DFT results

Y6Sc7Te14 (space group R-3) was studied in r2SCAN meta-GGA, where its cell volume per atom equals 28 Å3/atom.
Within DFT (PBEsol), SrLiO (space group P4/nmm) is found to have a shear modulus of 27 GPa and an E of 68 GPa.
Sc₂NS (space group Fd3̄m) was studied in r2SCAN meta-GGA, where its theoretical band gap equals 0.0 eV.
Within HSE06+D3, BS (space group P63/mmc) is found to have a ΔE_f of -0.5 eV per atom.